Calculated properties

Q: What does r²SCAN + SOC give for electrons as charge carriers in silicon monoselenide in Cmc21, #36 (remark: The undoped crystal's own electrons and holes change the coefficient by 10 μV/K or more up to 10¹⁸ per cm³ at 600 K and up to 10¹⁹ at 900 K, and the second set's often at heavier doping and lower temperature too. Those values hang on the gap, and on giving electrons and holes the same relaxation time. r2SCAN usually makes a gap too narrow. HSE06 gives these bands a gap of 1.01 eV)?
A: The absolute Seebeck coefficient S(T = 600 K) at doping level N = 1e+18 cm⁻³ is -518 μV/K, the absolute Seebeck coefficient S(T = 600 K) at doping level N = 1e+19 cm⁻³ is -346 μV/K, the absolute Seebeck coefficient S(T = 600 K) at doping level N = 1e+20 cm⁻³ is -169 μV/K and the absolute Seebeck coefficient S(T = 600 K) at doping level N = 1e+21 cm⁻³ is -56 μV/K.

Task: estimate the HSE06 + SOC result for electrons as charge carriers in strontium orthogermanate in P21/c, #14.
Answer: absolute Seebeck coefficient S(T = 600 K) at doping level N = 1e+18 cm⁻³ -464 μV/K, absolute Seebeck coefficient S(T = 600 K) at doping level N = 1e+19 cm⁻³ -270 μV/K and absolute Seebeck coefficient S(T = 600 K) at doping level N = 1e+20 cm⁻³ -104 μV/K

Task: estimate the r²SCAN + SOC result for electrons in Li(NH3)I in Cmc21.
Answer: absolute Seebeck coefficient S(T = 600 K) at doping level N = 1e+18 cm⁻³ -464 μV/K, absolute Seebeck coefficient S(T = 600 K) at doping level N = 1e+19 cm⁻³ -270 μV/K and absolute Seebeck coefficient S(T = 600 K) at doping level N = 1e+20 cm⁻³ -104 μV/K

Task: estimate the HSE06 + SOC result for free holes in PbP7 in P21/c, #14.
Answer: absolute Seebeck coefficient S(T = 600 K) at doping level N = 1e+18 cm⁻³ 560 μV/K, absolute Seebeck coefficient S(T = 600 K) at doping level N = 1e+19 cm⁻³ 363 μV/K, absolute Seebeck coefficient S(T = 600 K) at doping level N = 1e+20 cm⁻³ 181 μV/K and absolute Seebeck coefficient S(T = 600 K) at doping level N = 1e+21 cm⁻³ 35 μV/K

Q: What does r²SCAN + SOC give for free holes in potassium arsenite in Pbcm, #57 (remark: The holes are so heavy that they may hop rather than move in bands, which the calculation assumes)?
A: The absolute Seebeck coefficient S(T = 600 K) at doping level N = 1e+18 cm⁻³ is 845 μV/K, the absolute Seebeck coefficient S(T = 600 K) at doping level N = 1e+19 cm⁻³ is 646 μV/K, the absolute Seebeck coefficient S(T = 600 K) at doping level N = 1e+20 cm⁻³ is 448 μV/K and the absolute Seebeck coefficient S(T = 600 K) at doping level N = 1e+21 cm⁻³ is 249 μV/K.

Q: What does HSE06 + SOC give for electrons as charge carriers in Ca2MoO5 in C2, #5 (remark: The electrons are so heavy that they may hop rather than move in bands, which the calculation assumes)?
A: The absolute Seebeck coefficient S(T = 600 K) at doping level N = 1e+18 cm⁻³ is -835 μV/K, the absolute Seebeck coefficient S(T = 600 K) at doping level N = 1e+19 cm⁻³ is -637 μV/K, the absolute Seebeck coefficient S(T = 600 K) at doping level N = 1e+20 cm⁻³ is -439 μV/K and the absolute Seebeck coefficient S(T = 600 K) at doping level N = 1e+21 cm⁻³ is -244 μV/K.

Q: What does r²SCAN + SOC give for holes in ZnZrO3 in R-3c?
A: The absolute Seebeck coefficient S(T = 600 K) at doping level N = 1e+18 cm⁻³ is 802 μV/K, the absolute Seebeck coefficient S(T = 600 K) at doping level N = 1e+19 cm⁻³ is 604 μV/K, the absolute Seebeck coefficient S(T = 600 K) at doping level N = 1e+20 cm⁻³ is 408 μV/K and the absolute Seebeck coefficient S(T = 600 K) at doping level N = 1e+21 cm⁻³ is 222 μV/K.

Q: What does HSE06 + SOC give for free holes in calcium metavanadate in C2/m, #12?
A: The absolute Seebeck coefficient S(T = 600 K) at doping level N = 1e+18 cm⁻³ is 814 μV/K, the absolute Seebeck coefficient S(T = 600 K) at doping level N = 1e+19 cm⁻³ is 616 μV/K, the absolute Seebeck coefficient S(T = 600 K) at doping level N = 1e+20 cm⁻³ is 417 μV/K and the absolute Seebeck coefficient S(T = 600 K) at doping level N = 1e+21 cm⁻³ is 218 μV/K.

Q: What does HSE06 + SOC give for free holes in ordered Hg0.75Cd0.25S in I-42m, #121?
A: The absolute Seebeck coefficient S(T = 600 K) at doping level N = 1e+18 cm⁻³ is 659 μV/K, the absolute Seebeck coefficient S(T = 600 K) at doping level N = 1e+19 cm⁻³ is 462 μV/K, the absolute Seebeck coefficient S(T = 600 K) at doping level N = 1e+20 cm⁻³ is 267 μV/K and the absolute Seebeck coefficient S(T = 600 K) at doping level N = 1e+21 cm⁻³ is 101 μV/K.

Task: estimate the r²SCAN + SOC result for electrons as charge carriers in CaVF7 in P21/m, #11 (remark: The electrons are so heavy that they may hop rather than move in bands, which the calculation assumes).
Answer: absolute Seebeck coefficient S(T = 600 K) at doping level N = 1e+18 cm⁻³ -856 μV/K, absolute Seebeck coefficient S(T = 600 K) at doping level N = 1e+19 cm⁻³ -657 μV/K, absolute Seebeck coefficient S(T = 600 K) at doping level N = 1e+20 cm⁻³ -459 μV/K and absolute Seebeck coefficient S(T = 600 K) at doping level N = 1e+21 cm⁻³ -260 μV/K

Task: estimate the r²SCAN + SOC result for free holes in WSiO5 in C2/c, #15.
Answer: absolute Seebeck coefficient S(T = 600 K) at doping level N = 1e+18 cm⁻³ 786 μV/K, absolute Seebeck coefficient S(T = 600 K) at doping level N = 1e+19 cm⁻³ 588 μV/K, absolute Seebeck coefficient S(T = 600 K) at doping level N = 1e+20 cm⁻³ 390 μV/K and absolute Seebeck coefficient S(T = 600 K) at doping level N = 1e+21 cm⁻³ 194 μV/K

Q: What does r²SCAN + SOC give for holes in Pt2Ge3 in Pnma (remark: The undoped crystal's own electrons and holes change the coefficient by 10 μV/K or more up to 10²¹ per cm³ at 300 K, up to 10²¹ at 600 K and up to 10²¹ at 900 K, and the second set's often at heavier doping and lower temperature too. Those values, of which some even have their sign reversed, hang on the overlap, and on giving electrons and holes the same relaxation time)?
A: The absolute Seebeck coefficient S(T = 600 K) at doping level N = 1e+18 cm⁻³ is -5 μV/K, the absolute Seebeck coefficient S(T = 600 K) at doping level N = 1e+19 cm⁻³ is -5 μV/K, the absolute Seebeck coefficient S(T = 600 K) at doping level N = 1e+20 cm⁻³ is -5 μV/K and the absolute Seebeck coefficient S(T = 600 K) at doping level N = 1e+21 cm⁻³ is -3 μV/K.

Q: What does HSE06 + SOC give for holes in InPS4 in I-4?
A: The absolute Seebeck coefficient S(T = 600 K) at doping level N = 1e+18 cm⁻³ is 664 μV/K, the absolute Seebeck coefficient S(T = 600 K) at doping level N = 1e+19 cm⁻³ is 467 μV/K, the absolute Seebeck coefficient S(T = 600 K) at doping level N = 1e+20 cm⁻³ is 276 μV/K and the absolute Seebeck coefficient S(T = 600 K) at doping level N = 1e+21 cm⁻³ is 126 μV/K.

Task: estimate the HSE06 + SOC result for electrons as charge carriers in ordered Ga0.125Al0.875N in Cm, #8.
Answer: absolute Seebeck coefficient S(T = 600 K) at doping level N = 1e+18 cm⁻³ -428 μV/K, absolute Seebeck coefficient S(T = 600 K) at doping level N = 1e+19 cm⁻³ -236 μV/K and absolute Seebeck coefficient S(T = 600 K) at doping level N = 1e+20 cm⁻³ -83 μV/K

Task: estimate the HSE06 + SOC result for electrons as charge carriers in Ba3GeO5 in P-43m, #215.
Answer: absolute Seebeck coefficient S(T = 600 K) at doping level N = 1e+18 cm⁻³ -468 μV/K, absolute Seebeck coefficient S(T = 600 K) at doping level N = 1e+19 cm⁻³ -274 μV/K and absolute Seebeck coefficient S(T = 600 K) at doping level N = 1e+20 cm⁻³ -106 μV/K

Q: What does r²SCAN + SOC give for free holes in ordered ZnSnSb1.5As0.5 in C2, #5 (remark: The undoped crystal's own electrons and holes change the coefficient by 10 μV/K or more up to 10¹⁸ per cm³ at 300 K, up to 10¹⁹ at 600 K and up to 10²⁰ at 900 K, and the second set's often at heavier doping and lower temperature too. Those values, of which some even have their sign reversed, hang on the gap, and on giving electrons and holes the same relaxation time. r2SCAN usually makes a gap too narrow. HSE06 gives these bands a gap of 0.35 eV)?
A: The absolute Seebeck coefficient S(T = 600 K) at doping level N = 1e+18 cm⁻³ is -62 μV/K, the absolute Seebeck coefficient S(T = 600 K) at doping level N = 1e+19 cm⁻³ is 143 μV/K and the absolute Seebeck coefficient S(T = 600 K) at doping level N = 1e+20 cm⁻³ is 132 μV/K.

Task: estimate the r²SCAN + SOC result for electrons in RhSbAs in P21/c (remark: The undoped crystal's own electrons and holes change the coefficient by 10 μV/K or more up to 10¹⁹ per cm³ at 600 K and up to 10²⁰ at 900 K, and the second set's often at heavier doping and lower temperature too. Those values, of which some even have their sign reversed, hang on the gap, and on giving electrons and holes the same relaxation time. r2SCAN usually makes a gap too narrow. HSE06 gives these bands a gap of 0.59 eV).
Answer: absolute Seebeck coefficient S(T = 600 K) at doping level N = 1e+18 cm⁻³ -50 μV/K, absolute Seebeck coefficient S(T = 600 K) at doping level N = 1e+19 cm⁻³ -362 μV/K, absolute Seebeck coefficient S(T = 600 K) at doping level N = 1e+20 cm⁻³ -243 μV/K and absolute Seebeck coefficient S(T = 600 K) at doping level N = 1e+21 cm⁻³ -117 μV/K

Q: What does r²SCAN + SOC give for free holes in AgAlTeS in I212121, #24?
A: The absolute Seebeck coefficient S(T = 600 K) at doping level N = 1e+18 cm⁻³ is 636 μV/K, the absolute Seebeck coefficient S(T = 600 K) at doping level N = 1e+19 cm⁻³ is 441 μV/K, the absolute Seebeck coefficient S(T = 600 K) at doping level N = 1e+20 cm⁻³ is 266 μV/K and the absolute Seebeck coefficient S(T = 600 K) at doping level N = 1e+21 cm⁻³ is 137 μV/K.

Task: estimate the HSE06 + SOC result for free holes in Ca3MoO6 in P21/c, #14 (remark: The holes are so heavy that they may hop rather than move in bands, which the calculation assumes).
Answer: absolute Seebeck coefficient S(T = 600 K) at doping level N = 1e+18 cm⁻³ 834 μV/K, absolute Seebeck coefficient S(T = 600 K) at doping level N = 1e+19 cm⁻³ 636 μV/K, absolute Seebeck coefficient S(T = 600 K) at doping level N = 1e+20 cm⁻³ 437 μV/K and absolute Seebeck coefficient S(T = 600 K) at doping level N = 1e+21 cm⁻³ 238 μV/K

Task: estimate the r²SCAN + SOC result for electrons as charge carriers in Sr3GeO5 in P4/ncc, #130.
Answer: absolute Seebeck coefficient S(T = 600 K) at doping level N = 1e+18 cm⁻³ -469 μV/K, absolute Seebeck coefficient S(T = 600 K) at doping level N = 1e+19 cm⁻³ -274 μV/K and absolute Seebeck coefficient S(T = 600 K) at doping level N = 1e+20 cm⁻³ -108 μV/K

Task: estimate the HSE06 + SOC result for free holes in Be4Si2O7(OH)2 in Cmc21, #36.
Answer: absolute Seebeck coefficient S(T = 600 K) at doping level N = 1e+18 cm⁻³ 792 μV/K, absolute Seebeck coefficient S(T = 600 K) at doping level N = 1e+19 cm⁻³ 593 μV/K, absolute Seebeck coefficient S(T = 600 K) at doping level N = 1e+20 cm⁻³ 395 μV/K and absolute Seebeck coefficient S(T = 600 K) at doping level N = 1e+21 cm⁻³ 197 μV/K

Q: What does HSE06 + SOC give for electrons as charge carriers in CoTaTe2 in P3m1, #156?
A: The absolute Seebeck coefficient S(T = 600 K) at doping level N = 1e+18 cm⁻³ is -637 μV/K, the absolute Seebeck coefficient S(T = 600 K) at doping level N = 1e+19 cm⁻³ is -563 μV/K, the absolute Seebeck coefficient S(T = 600 K) at doping level N = 1e+20 cm⁻³ is -369 μV/K and the absolute Seebeck coefficient S(T = 600 K) at doping level N = 1e+21 cm⁻³ is -184 μV/K.

Task: estimate the HSE06 + SOC result for electrons as charge carriers in tungsten(VI) oxide in Pnma, #62.
Answer: absolute Seebeck coefficient S(T = 600 K) at doping level N = 1e+18 cm⁻³ -617 μV/K, absolute Seebeck coefficient S(T = 600 K) at doping level N = 1e+19 cm⁻³ -424 μV/K, absolute Seebeck coefficient S(T = 600 K) at doping level N = 1e+20 cm⁻³ -252 μV/K and absolute Seebeck coefficient S(T = 600 K) at doping level N = 1e+21 cm⁻³ -87 μV/K

Q: What does HSE06 + SOC give for free holes in HgPdP2O7 in C2/c, #15 (remark: The holes are so heavy that they may hop rather than move in bands, which the calculation assumes)?
A: The absolute Seebeck coefficient S(T = 600 K) at doping level N = 1e+18 cm⁻³ is 795 μV/K, the absolute Seebeck coefficient S(T = 600 K) at doping level N = 1e+19 cm⁻³ is 597 μV/K, the absolute Seebeck coefficient S(T = 600 K) at doping level N = 1e+20 cm⁻³ is 398 μV/K and the absolute Seebeck coefficient S(T = 600 K) at doping level N = 1e+21 cm⁻³ is 200 μV/K.